* weberite-type Y$_3$TaO$_7$ in C222$_1$, tantalum self-interstitial (Ta$_\text{i}$), in the growth that favours it most: r²SCAN with HSE06 band edges formation energy ΔE$_f$ with the Fermi level at the center of the bandgap -0.98 eV
* monoclinic wolframite scandium orthoniobate, substitutional fluorine impurity at the oxygen site (F$_\text{O}$), site 4g at 0.28 0.39 0.06, in the growth that favours it most: r²SCAN with HSE06 band edges (remark: further charges may be stable) formation energy ΔE$_f$ with the Fermi level at the center of the bandgap -0.99 eV
* Ba$_3$ZnON$_2$ in P4/mmm, nitrogen antisite on the oxygen site (N$_\text{O}$), in the growth that favours it most: r²SCAN with HSE06 band edges formation energy ΔE$_f$ with the Fermi level at the center of the bandgap 0.61 eV
* DyMoO$_4$Cl in C2/m, substitutional niobium impurity at the molybdenum site (Nb$_\text{Mo}$), in the growth that favours it most: r²SCAN with HSE06 band edges (remark: further charges may be stable) formation energy ΔE$_f$ with the Fermi level at the center of the bandgap 1.64 eV
* InAsS3 in Cmc21, Gd on In's site, in the growth that favours it most: r²SCAN+rVV10 with HSE06 band edges formation energy ΔE$_f$ with the Fermi level at the center of the bandgap 0.74 eV
* Ba$_8$In$_8$O$_{19}$ in Cm, substitutional chlorine impurity at the oxygen site (Cl$_\text{O}$), site 4b at 0.28 0.39 0.22, in the growth that favours it most: r²SCAN with HSE06 band edges (remark: further charges may be stable) formation energy ΔE$_f$ with the Fermi level at the center of the bandgap 0.82 eV
* Rb2K2OI2 in I4/mmm, Ba on K's site, in the growth that favours it most: r²SCAN+rVV10 with HSE06 band edges (remark: further charges may be stable) formation energy ΔE$_f$ with the Fermi level at the center of the bandgap 0.37 eV
* BaPd(PO$_4$)$_2$ in C2/m, substitutional chromium impurity at the palladium site (Cr$_\text{Pd}$), in equilibrium with the phases into which the crystal would decompose: r²SCAN with HSE06 band edges (remark: further charges may be stable) formation energy ΔE$_f$ with the Fermi level at the center of the bandgap 0.04 eV
* ZnMoTeO$_6$ in P2$_1$2$_1$2, substitutional iron impurity at the zinc site (Fe$_\text{Zn}$), in the growth that favours it most: r²SCAN+rVV10 with HSE06 band edges formation energy ΔE$_f$ with the Fermi level at the center of the bandgap -0.18 eV
* GaAlP$_2$ in R3m, aluminum self-interstitial (Al$_\text{i}$), in the growth that favours it most: r²SCAN with HSE06 band edges (remark: further charges may be stable) formation energy ΔE$_f$ with the Fermi level at the center of the bandgap 3.00 eV
* Al$_4$GeO$_8$ in C2/m, substitutional antimony impurity at the germanium site (Sb$_\text{Ge}$), in the growth that favours it most: r²SCAN with HSE06 band edges formation energy ΔE$_f$ with the Fermi level at the center of the bandgap 0.57 eV
* GaGeO$_3$ in P$\bar{3}$1m, substitutional chlorine impurity at the oxygen site (Cl$_\text{O}$), in the growth that favours it most: r²SCAN with HSE06 band edges formation energy ΔE$_f$ with the Fermi level at the center of the bandgap 0.92 eV
* SrMgSi in Pnma, interstitial Sr, in the growth that favours it most: r²SCAN with HSE06 band edges (remark: further charges may be stable) formation energy ΔE$_f$ with the Fermi level at the center of the bandgap 3.24 eV
* LiBa$_2$ReN$_4$ in P2$_1$/m, substitutional lanthanum impurity at the barium site (La$_\text{Ba}$), site 2e at 0.76 0.25 0.95, in the growth that favours it most: r²SCAN with HSE06 band edges (remark: further charges may be stable) formation energy ΔE$_f$ with the Fermi level at the center of the bandgap -0.84 eV
* rhombohedral aluminum trifluoride, aluminum self-interstitial (Al$_\text{i}$), in the growth that favours it most: r²SCAN with HSE06 band edges (remark: further charges may be stable) formation energy ΔE$_f$ with the Fermi level at the center of the bandgap 1.68 eV
* Cu$_2$ZnSnSe$_3$S in P1, substitutional manganese impurity at the tin site (Mn$_\text{Sn}$), in the growth that favours it most: r²SCAN with HSE06 band edges (remark: further charges may be stable) formation energy ΔE$_f$ with the Fermi level at the center of the bandgap 1.36 eV
* wurtzite-derived Zn$_3$WN$_4$, substitutional manganese impurity at the zinc site (Mn$_\text{Zn}$), site 4b at 0.25 0.33 0.5, in equilibrium with the phases into which the crystal would decompose: r²SCAN with HSE06 band edges formation energy ΔE$_f$ with the Fermi level at the center of the bandgap 0.34 eV
* hafnium dioxide in Pca2$_1$, substitutional palladium impurity at the hafnium site (Pd$_\text{Hf}$), in the growth that favours it most: r²SCAN with HSE06 band edges formation energy ΔE$_f$ with the Fermi level at the center of the bandgap 1.01 eV
* witherite (barium carbonate) in Pnma, substitutional lanthanum impurity at the barium site (La$_\text{Ba}$), in the growth that favours it most: r²SCAN with HSE06 band edges (remark: further charges may be stable) formation energy ΔE$_f$ with the Fermi level at the center of the bandgap 0.21 eV
* Ca$_2$Zr$_3$O$_8$ in C2/m, substitutional niobium impurity at the zirconium site (Nb$_\text{Zr}$), site 4h at 0 0.26 0.5, in the growth that favours it most: r²SCAN with HSE06 band edges formation energy ΔE$_f$ with the Fermi level at the center of the bandgap -1.18 eV
* Y4Hf3O12 in P-1, F on O's site, site 2i at 0.48 0.12 0.41, in the growth that favours it most: r²SCAN with HSE06 band edges (remark: further charges may be stable) formation energy ΔE$_f$ with the Fermi level at the center of the bandgap -0.82 eV
* Mg3As2 in Ia-3, Mn on Mg's site, in the growth that favours it most: r²SCAN with HSE06 band edges (remark: further charges may be stable) formation energy ΔE$_f$ with the Fermi level at the center of the bandgap 0.24 eV
* Mg$_3$Al$_{14}$O$_{24}$ in Cm, substitutional nitrogen impurity at the oxygen site (N$_\text{O}$), site 2a at 0.92 0 0.3, in the growth that favours it most: r²SCAN with HSE06 band edges formation energy ΔE$_f$ with the Fermi level at the center of the bandgap 1.36 eV
* Ti$_3$Sn$_7$O$_{20}$ in Cmmm, substitutional chromium impurity at the tin site (Cr$_\text{Sn}$), site 4l at 0 0.5 0.1, in the growth that favours it most: r²SCAN with HSE06 band edges formation energy ΔE$_f$ with the Fermi level at the center of the bandgap 0.57 eV